First-principles data

a-InGaZnO$_4$ at a low density of 5.53 g/cm³, O atom (bonded to 2 Ga and 2 Zn; to 1 Ga and 2 Zn without the defect; 3.44 Å from the defect) at an O vacancy holding one H (charge -1; as H on metal; the missing O was bonded to 2 In and 1 Ga; nearest metals In at 1.4 Å, In at 2.1 Å, Ga at 2.7 Å, Ga at 3.2 Å and Zn at 3.2 Å); HSE06 on r²SCAN geometries (remark: such values missed their lab check; a learned potential made the glass; it may ionize in a larger cell; metals trap two of the electrons, and in HSE06 such forms are almost never as stable as charge +1); C_Q(¹⁷O) -5.09 MHz